Within TASK, YPd (space group Cmcm) (remark: not checked against measurements) is found to have a (ρ₀λ)_a, constant mean free path of 11.9 ×10⁻¹⁶ Ω m², a resistivity–mean free path product for transport along b, constant-λ approximation of 22.7 ×10⁻¹⁶ Ω m², a product of bulk resistivity and electron mean free path for current along c, with constant mean free path of 8.69 ×10⁻¹⁶ Ω m² and a direction-averaged ρ₀λ product (constant mean free path approximation) of 12.3 ×10⁻¹⁶ Ω m². Within a collision-limit estimate on ωB97M-V//PBE0-D3(BJ), the gas-phase reaction Sc(OMe)3 → Sc(OMe)2 + OMe (remark: not checked against measurements) is found to have a log10 of the upper limit to the high-pressure-limit rate constant (s⁻¹) at 200 °C of -33.9, a log10 of the upper limit to the high-pressure-limit rate constant (s⁻¹) at 300 °C of -24.8 and a log10 of the upper limit to the high-pressure-limit rate constant (s⁻¹) at 400 °C of -18.4. The Ta_i defect in wurtzite gallium(III) nitride (μ_i = μ_i(pure element) for every species) was studied in HSE06 (remark: a lower state may be missing; the guest may have taken a host atom's site; a hybrid suits this metal reservoir poorly; not checked against measurements), where its midgap formation energy equals 6.15 eV, its lowest-formation-energy charge state at midgap equals 3 e, its E_form at the VBM (q = +3) equals 1.33 eV and its E_form at the VBM (q = +2) equals 3.60 eV. Within r2SCAN+rVV10//rev-vdW-DF2, SiCl2N(C(CH3)(NCH(CH3)2))(CH(CH3)2) adsorbed on the Si-terminated NiSi2(111) surface (remark: the same calculation in rev-vdW-DF2 missed its lab check) is found to have a formation energy relative to CH4(g), NH3(g), SiH4(g), HCl(g) and H2(g) of 4.24 eV. the aqueous cleavage of the Hf-O bond of Hf(OH)3-OHf(OH)3 (a cluster model of HfO2) by HF with H3O⁺ (3 further explicit waters, etchant at 1 mol/L, its parts already together, a path on which the metal first binds the new group) was studied in LC-ωPBE-D3(BJ)/SMD//B3LYP-D4 (remark: this method missed its lab check; the metal has fewer neighbors than in many solids, so may react far more easily than its film; the metal may hold too few waters; ωB97M-V's barriers on metals are below measured ones; forms with a further bridge, which can be much lower, were left out), where its overall free-energy barrier ΔG‡ (25 °C, largest climb from the reactants or any earlier minimum) equals 70.0 kJ/mol and its log10 of the Eyring rate constant per bond (s⁻¹) at 25 °C and 1 M preassociated etchant equals 0.5. Pt on Si's site next to interstitial Na in diamond cubic Si (space group Fd-3m) (net spin 1 μB at charge 0 and 0 μB at charge -1) was studied in r²SCAN (remark: the spin is unsure; such barriers missed their lab check, and real ones can be far lower), where its classical barrier to electron trapping by the defect in charge state 0, from configuration-coordinate curves equals 0.00 eV, its Marcus activation energy for electron capture by the defect in charge state 0 equals 0.00 eV and its nonradiative hole capture barrier in the Marcus approximation, charge state -1 before capture equals 0.79 eV. Within r2SCAN on HSE06 geometries, the Si_N defect in β-trisilicon tetranitride (charge +2, spin 1/2, on the N site with 3 Si at a mean 1.73 Å, about C1 symmetry, nucleus: Si with 3 N at 1.69 to 1.72 Å and 1 Si at 2.21 Å, 2.21 Å from the atom with the most spin) (remark: the isotropic part lacks core polarization) is found to have an isotropic part of the ²⁹Si hyperfine tensor of -18.3 MHz and a ²⁹Si anisotropic HFCC A_aniso (A∥ = A_iso + 2A_aniso) of -3.77 MHz. Within transition-state theory on rev-vdW-DF2//r2SCAN+rVV10, the reaction Cl* + H* → HCl(g) (recombinative desorption) at neighbouring atoms of two dimers in one row (Si-Cl and Si-H) on otherwise clean Si(001)-2×1 with one Sb atom as the first atom's dimer partner (2.36 nm² slab cell) (remark: r2SCAN+rVV10 missed its lab check on barriers; the products lie above the transition state; the saddle may be that of another motion) is found to have a log10 of the rate constant in s⁻¹ at 400 °C of -4.2, a log10 of the rate constant in s⁻¹ at 600 °C of 0.0, a log10 of the rate constant in s⁻¹ at 800 °C of 2.6 and a log10 of the rate constant in s⁻¹ at 1000 °C of 4.4. wurtzite AlN containing 8.33 at.% indium relative to total cations ((0001) film, biaxial strain ε = -3%, one Al44In4N48 quasirandom cell, no domain walls) was studied in LDA (remark: not checked against measurements), where its e33 equals 1.06 C/m², its e31 equals -0.81 C/m², its e15 equals -0.59 C/m² and its effective piezoelectric stress coefficient e31,f of a clamped film equals -1.10 C/m². Within r2SCAN with semicore states, an O atom (bonded to 4 In at 2.10 to 2.35 Å) in non-crystalline In–Ga–Zn oxide with [In]:[Ga]:[Zn] = 3:1:1 (quenched sample no. 2, free of defects) (remark: such values missed their lab check; a learned potential made the glass) is found to have a C_Q(¹⁷O) of 3.16 MHz. Pca2₁ HfO2 with 3.12% Mn on cation sites, compensated by vacancies on 1.56% of O sites (fully relaxed (zero stress), one Hf31MnO63 SQS realization, single ferroelectric domain, Voigt axes 1 ∥ long lattice vector and 3 ∥ P counted from fluorite) was studied in r2SCAN+rVV10, where its clamped-ion piezoelectric constant e33 equals 0.59 C/m², its relaxed-ion minus clamped-ion piezoelectric constant e33 equals -1.86 C/m² and its clamped-ion elastic constant C33 equals 445 GPa. Ti at the coincidence boundary between Mo (110) and Ru (0001) (one impurity atom per 1.05 nm², near-coincidence match of 15:16 surface cells, in-plane rotation 24.7°, misfit accommodated by straining the ruthenium 3% and 0.9%) was studied in PBEsol (remark: the same calculation in r2SCAN missed its lab check; an idealized interface, with no sites tried inside the Ru), where its Rice-Wang change in work of separation per solute atom, solute on the Mo fracture surface (negative if embrittling) equals -0.05 eV. An ordered monolayer of the phosphonic acid C2H7O3P (R-PO(OH)2 → RPO3H* + H*, R = ethyl, H* on a surface anion) on bare anatase TiO2(101) was studied in optB88-vdW on rev-vdW-DF2 geometries (remark: not checked against measurements; a small difference, which magnifies errors; at one density or more, protons moved, so the layer isn't quite the equation's product), where its grafting energy per additional molecule between grafting densities of 3.45 and 5.17 nm⁻² (negative = favourable) equals -1.6 eV. Within HSE06 on r2SCAN geometries, one Na interstitial in phosphorus-doped silica glass with one P per eight Si (+1 charge state, Fermi level at the middle of the gap, averaged over supercells using the most stable site in each) (remark: not checked against measurements; the glass is a bond-switching model) is found to have an insertion energy relative to an isolated Na atom of -3.25 eV. Within transition-state theory on optB88-vdW//r2SCAN+rVV10 (no better than guessing on published processes), the initial uptake of MoOCl4 after the inhibitor acetylacetone (enol) (100 Pa; a full layer wherever it stays) on bare W(110) versus amorphous SiO2 with 4.1 OH per nm² (precursor at 10 Pa) (remark: r2SCAN+rVV10 missed its lab check on sticking probabilities; first steps on ideal surfaces, not a film's selectivity; one patch of a glass that a learned potential made; the limits are for a further step that takes 1 s or no time; the slab has a lower form; this approach missed its lab check on selectivity; uptake on W(110) is rough) is found to have a lower bound on log10(r_uptake on W(110) / r_uptake on SiO2) at 250 °C of -7.0, a lower bound on log10(r_uptake on W(110) / r_uptake on SiO2) at 400 °C of -8.4, a lower bound on log10(r_uptake on W(110) / r_uptake on SiO2) at 550 °C of -9.3, an upper limit of log10(R_W(110)/R_SiO2) for uptake at 250 °C of 1.1, an upper limit of log10(R_W(110)/R_SiO2) for uptake at 400 °C of 1.4 and an upper limit of log10(R_W(110)/R_SiO2) for uptake at 550 °C of 1.3. Within RPBE, GaAs (space group F-43m) (in uniaxial strain normal to (111), lateral lattice held) is found to have a true axial stress σ_t under 1.2% tensile strain of 1.39 GPa, a true axial stress σ_t under 3% tensile strain of 3.31 GPa, a true axial stress σ_t under 6% tensile strain of 6.03 GPa, a true axial stress σ_t under 9% tensile strain of 8.03 GPa, a true axial stress σ_t under 12% tensile strain of 9.21 GPa and a true axial stress σ_t under 13.8% tensile strain of 9.39 GPa.